rev-vdW-DF2 gives the Ta_2 cluster on the clean wurtzite ZnO(10-10) surface (lowest-energy motif found, surface reactions not excluded) (remark: the same calculation in r2SCAN+rVV10 missed its lab check; it reacts with the surface, and a lower structure may well be missing) an Eb/n relative to isolated adatoms (positive = attractive) of 1.00 eV, an energy per metal atom referenced to the bulk phase of the metal of -0.89 eV and a cluster binding energy per atom with respect to atoms in vacuum (> 0 if bound) of 9.15 eV. rev-vdW-DF2 gives Ir3 adsorbed on single-layer 1T-SnS2 (lowest-energy motif found, surface reactions not excluded) (remark: the same calculation in r2SCAN+rVV10 missed its lab check; it reacts with the surface, and a lower structure may well be missing) an Eb/n relative to isolated adatoms (positive = attractive) of 0.77 eV, an energy per metal atom referenced to the bulk phase of the metal of 0.77 eV and a cluster binding energy per atom with respect to atoms in vacuum (> 0 if bound) of 6.94 eV. rev-vdW-DF2 predicts that a 6-atom Ag cluster on bare InP(110) (lowest form found, unreacted with the surface) (remark: the same calculation in r2SCAN+rVV10 missed its lab check; a larger cell may hold a lower, longer shape) has an Eb/n relative to isolated adatoms (positive = attractive) of 0.48 eV, an energy per metal atom referenced to the bulk phase of the metal of 0.59 eV, a cluster binding energy per atom with respect to atoms in vacuum (> 0 if bound) of 2.18 eV, a splitting energy into 4-atom + 2-atom adsorbed clusters of -0.04 eV and a splitting energy into 3-atom + 3-atom adsorbed clusters of 0.50 eV. GGA-PBEsol gives Mo_3 on clean Ti-terminated TiN(111) (lowest-energy structure found, unreacted with the surface) (remark: the same calculation in r2SCAN+rVV10 missed its lab check; includes a change of the slab's own moment; the program warned about an electronic state; the slab's magnetism may be an artefact) an Eb/n relative to isolated adatoms (positive = attractive) of 0.84 eV and a dissociation energy for loss of one atom as an isolated adatom of 0.94 eV. rev-vdW-DF2 predicts that In3 cluster adsorbed on Si(111) with 1 ML H (H to top Si atom ratio of 1:1) (lowest-energy structure found, unreacted with the surface) (remark: the same calculation in r2SCAN+rVV10 missed its lab check; rests on an intact structure that is metastable against reacting with the surface) has an Eb/n relative to isolated adatoms (positive = attractive) of 0.41 eV, a dissociation energy for loss of one atom as an isolated adatom of 0.82 eV and a cluster binding energy per atom with respect to atoms in vacuum (> 0 if bound) of 1.20 eV. GGA-PBEsol predicts that a 6-atom Pt cluster on bare GaN(10-10) (lowest form found, unreacted with the surface) (remark: the same calculation in r2SCAN+rVV10 missed its lab check; a larger cell may hold a lower, longer shape) has an Eb/n relative to isolated adatoms (positive = attractive) of 1.04 eV, a dissociation energy for loss of one atom as an isolated adatom of 1.70 eV, an energy per metal atom referenced to the bulk phase of the metal of 1.15 eV, a splitting energy into 4-atom + 2-atom adsorbed clusters of 2.37 eV and a splitting energy into 3-atom + 3-atom adsorbed clusters of 2.70 eV. GGA-PBEsol gives Ag_4 on the α-cristobalite SiO2(101) surface, surface F concentration 4.9 nm⁻² (lowest-energy structure found, unreacted with the surface) (remark: the same calculation in r2SCAN+rVV10 missed its lab check) an Eb/n relative to isolated adatoms (positive = attractive) of 1.34 eV, a dissociation energy for loss of one atom as an isolated adatom of 2.27 eV, an energy per metal atom referenced to the bulk phase of the metal of 1.69 eV, a cluster binding energy per atom with respect to atoms in vacuum (> 0 if bound) of 1.40 eV and a splitting energy into 2-atom + 2-atom adsorbed clusters of 1.38 eV. GGA-PBEsol gives 6-atom aluminum cluster on the (110) surface of tantalum (lowest-energy structure found, unreacted with the surface) (remark: the same calculation in r2SCAN+rVV10 missed its lab check) an Eb/n relative to isolated adatoms (positive = attractive) of 0.41 eV, a dissociation energy for loss of one atom as an isolated adatom of 0.54 eV, an energy per metal atom referenced to the bulk phase of the metal of -0.49 eV, a cluster binding energy per atom with respect to atoms in vacuum (> 0 if bound) of 4.30 eV, a splitting energy into 4-atom + 2-atom adsorbed clusters of 0.69 eV and a splitting energy into 3-atom + 3-atom adsorbed clusters of 0.80 eV. r²SCAN+rVV10 predicts that 3-atom ruthenium cluster on the (100) surface of copper (lowest-energy structure found, unreacted with the surface) (remark: this method missed its lab check) has an Eb/n relative to isolated adatoms (positive = attractive) of 0.84 eV, a dissociation energy for loss of one atom as an isolated adatom of 1.20 eV, an energy per metal atom referenced to the bulk phase of the metal of 1.98 eV and a cluster binding energy per atom with respect to atoms in vacuum (> 0 if bound) of 4.69 eV. GGA-PBEsol gives 6-atom iridium cluster on the (0001) surface of ruthenium (lowest-energy structure found, unreacted with the surface) (remark: the same calculation in r2SCAN+rVV10 missed its lab check; a larger cell may hold a lower, longer shape) an Eb/n relative to isolated adatoms (positive = attractive) of 0.76 eV, a dissociation energy for loss of one atom as an isolated adatom of 1.37 eV, an energy per metal atom referenced to the bulk phase of the metal of 0.75 eV, a cluster binding energy per atom with respect to atoms in vacuum (> 0 if bound) of 7.63 eV, a splitting energy into 4-atom + 2-atom adsorbed clusters of 2.05 eV and a splitting energy into 3-atom + 3-atom adsorbed clusters of 2.13 eV. rev-vdW-DF2 gives Cu_2 on Ge(100)-(2×1) fully terminated by H at one H per dimer atom (lowest-energy structure found, unreacted with the surface) (remark: the same calculation in r2SCAN+rVV10 missed its lab check; an atom lies within the surface; includes the cost of raising sunken adatoms to the surface; rests on an intact structure that is metastable against reacting with the surface) an Eb/n relative to isolated adatoms (positive = attractive) of 0.42 eV and a dissociation energy for loss of one atom as an isolated adatom of 0.84 eV. RPBE predicts that a 6-atom Pt cluster on bare TaC(100) (lowest form found, unreacted with the surface) (remark: the same calculation in r2SCAN+rVV10 missed its lab check) has an Eb/n relative to isolated adatoms (positive = attractive) of 0.45 eV, an energy per metal atom referenced to the bulk phase of the metal of 0.23 eV, a cluster binding energy per atom with respect to atoms in vacuum (> 0 if bound) of 4.60 eV, a splitting energy into 4-atom + 2-atom adsorbed clusters of 0.53 eV and a splitting energy into 3-atom + 3-atom adsorbed clusters of 0.65 eV. GGA-PBEsol predicts that the ZrN(100)-supported Ag_6 cluster (bare support) (lowest-energy structure found, unreacted with the surface) (remark: the same calculation in r2SCAN+rVV10 missed its lab check; a larger cell may hold a lower, longer shape) has an Eb/n relative to isolated adatoms (positive = attractive) of 0.46 eV, a dissociation energy for loss of one atom as an isolated adatom of 0.80 eV, an energy per metal atom referenced to the bulk phase of the metal of 0.69 eV, a cluster binding energy per atom with respect to atoms in vacuum (> 0 if bound) of 2.40 eV, a splitting energy into 4-atom + 2-atom adsorbed clusters of 1.06 eV and a splitting energy into 3-atom + 3-atom adsorbed clusters of 1.50 eV. GGA-PBEsol gives the AlN(10-10)-supported Rh_4 cluster (bare support) (lowest-energy structure found, unreacted with the surface) (remark: the same calculation in r2SCAN+rVV10 missed its lab check; a larger cell may hold a lower, longer shape) an Eb/n relative to isolated adatoms (positive = attractive) of 0.79 eV, a dissociation energy for loss of one atom as an isolated adatom of 0.92 eV, an energy per metal atom referenced to the bulk phase of the metal of 1.80 eV, a cluster binding energy per atom with respect to atoms in vacuum (> 0 if bound) of 4.87 eV and a splitting energy into 2-atom + 2-atom adsorbed clusters of 0.95 eV. RPBE gives 6-atom platinum cluster on the (0001) surface of cobalt (lowest-energy structure found, unreacted with the surface) (remark: the same calculation in r2SCAN+rVV10 missed its lab check; a larger cell may hold a lower, longer shape) an Eb/n relative to isolated adatoms (positive = attractive) of 0.36 eV, a dissociation energy for loss of one atom as an isolated adatom of 0.81 eV, an energy per metal atom referenced to the bulk phase of the metal of 0.07 eV, a cluster binding energy per atom with respect to atoms in vacuum (> 0 if bound) of 4.76 eV, a splitting energy into 4-atom + 2-atom adsorbed clusters of 0.99 eV and a splitting energy into 3-atom + 3-atom adsorbed clusters of 0.61 eV. GGA-PBEsol gives a 4-atom Re cluster on graphene (lowest form found, unreacted with the surface) (remark: the same calculation in r2SCAN+rVV10 missed its lab check) an Eb/n relative to isolated adatoms (positive = attractive) of 4.47 eV, a dissociation energy for loss of one atom as an isolated adatom of 6.09 eV, an energy per metal atom referenced to the bulk phase of the metal of 4.22 eV, a cluster binding energy per atom with respect to atoms in vacuum (> 0 if bound) of 4.56 eV and a splitting energy into 2-atom + 2-atom adsorbed clusters of 4.84 eV.